Calculated properties

According to r2SCAN, an O atom (bonded to 1 In and 3 Zn; 3.43 Å from the defect) at an O vacancy (charge +2; the missing O was bonded to 3 In and 1 Zn; nearest metals In at 2.2 Å, Zn at 2.3 Å, In at 2.4 Å, In at 2.6 Å and Ga at 3.1 Å) in a-InGaZnO4 (remark: not checked against measurements; a learned potential made the glass; without the cell's charged background, about 0.2 eV higher per unit of positive charge; with the core hole its sign may differ) has an initial-state contribution to the O 1s binding energy shift from the average over O atoms in the defect-free film of 0.16 eV and a defect-induced initial-state shift in the O 1s binding energy of the same atom of 0.14 eV.
At the r2SCAN level, an O atom (bonded to 3 Ga; 3.58 Å from the defect) at interstitial H (charge -1; as a hydroxyl; nearest metals Zn at 2.5 Å, Ga at 2.5 Å, Ga at 2.6 Å, Ga at 2.8 Å and Ga at 3.2 Å) in amorphous 2:3:1 indium-gallium-zinc oxide (remark: not checked against measurements; a learned potential made the glass; metals trap two of the electrons, and in HSE06 such forms are almost never as stable as charge +1; without the cell's charged background, about 0.2 eV higher per unit of positive charge; with the core hole its sign may differ) shows an initial-state contribution to the O 1s binding energy shift from the average over O atoms in the defect-free film of 0.69 eV and a defect-induced initial-state shift in the O 1s binding energy of the same atom of -0.12 eV.
According to r2SCAN, an O atom (bonded to 1 Ga and 3 Zn; to 2 In and 2 Zn without the defect; 3.76 Å from the defect) at interstitial H (charge -1; as a hydroxyl; nearest metals In at 2.5 Å, In at 2.6 Å, In at 2.8 Å, Zn at 2.8 Å and Ga at 3.0 Å) in amorphous 1:1:2 indium-gallium-zinc oxide (remark: not checked against measurements; a learned potential made the glass; metals trap two of the electrons, and in HSE06 such forms are almost never as stable as charge +1; includes a lasting rearrangement of the glass; without the cell's charged background, about 0.2 eV higher per unit of positive charge; with the core hole its sign may differ) has an initial-state contribution to the O 1s binding energy shift from the average over O atoms in the defect-free film of 0.00 eV and a defect-induced initial-state shift in the O 1s binding energy of the same atom of 0.31 eV.
At the r2SCAN level, an O atom (bonded to 2 In and 2 Zn; 3.75 Å from the defect) at an O vacancy (charge +2; the missing O was bonded to 2 In and 2 Zn; nearest metals Zn at 2.0 Å, Zn at 2.4 Å, In at 2.4 Å, In at 2.7 Å and Zn at 3.0 Å) in amorphous 5:1:6 indium-gallium-zinc oxide (remark: not checked against measurements; a learned potential made the glass; without the cell's charged background, about 0.2 eV higher per unit of positive charge; with the core hole its sign may differ) shows an initial-state contribution to the O 1s binding energy shift from the average over O atoms in the defect-free film of -0.19 eV and a defect-induced initial-state shift in the O 1s binding energy of the same atom of 0.07 eV.
According to r2SCAN, an O atom (bonded to 3 Ga; 3.46 Å from the defect) at interstitial H (charge -1; as a hydroxyl; nearest metals Ga at 2.4 Å, Ga at 2.7 Å, Ga at 2.8 Å, Ga at 2.9 Å and Ga at 3.1 Å) in amorphous Ga2O3 (remark: not checked against measurements; a learned potential made the glass; metals trap two of the electrons, and in HSE06 such forms are almost never as stable as charge +1; without the cell's charged background, about 0.2 eV higher per unit of positive charge; with the core hole its sign may differ) has an initial-state contribution to the O 1s binding energy shift from the average over O atoms in the defect-free film of -0.63 eV and a defect-induced initial-state shift in the O 1s binding energy of the same atom of 0.00 eV.